Calculated properties

Calculations on Ni7PtSn8 [P-3m1] (-0.75% uniaxial strain along [1-100]) with DFT (PBEsol) yield a density of states within about 0.4 eV of the Fermi level of 0.457 states/eV per atom, an energy relative to the unstrained cell of 0.322 meV/atom and a uniaxial stress, positive in tension of -0.826 GPa.
With DFT (PBEsol), we obtain for RbTlAg2Te2 [P-3m1] a formation energy of -0.37 eV per atom.
Calculations on cubic Cu4RuTa [F-43m, no. 216] with hybrid DFT (HSE06) (remark: without LO-TO splitting) yield a highest zone-center phonon of 389 cm⁻¹.
Calculations on monoclinic ordered Hf0.5Zr0.5Mo2O8 [C2, no. 5] (5 GPa) with hybrid DFT (HSE06) yield a calculated smallest direct gap of 4.441 eV.
Calculations on rhombohedral CdNiLa2O6 [R-3, no. 148] with DFT (PBEsol) (remark: doubtful) yield a hole mass (harmonic mean over directions) of 3.692 m_e.
Calculations on GeMg4O5 [I4/mmm] (at 20 GPa) with DFT (r2SCAN) (remark: doubtful) yield a refractive index at 589 nm of 1.930 and an extinction coefficient at 589 nm of 0.556.
Calculations on tetragonal La2Mg [I4/mmm, no. 139] with optB86b-vdW yield a density of states within about 0.2 eV of the Fermi level of 1.232 states/eV per atom and a mean Fermi velocity of 3.309 10⁵ m/s.
With vdW-DF2, we obtain for tetragonal Cu8Nb [I4/mmm, no. 139] (lattice parameters set to NbRh8 values) a density of states within about 0.2 eV of the Fermi level of 0.742 states/eV per atom.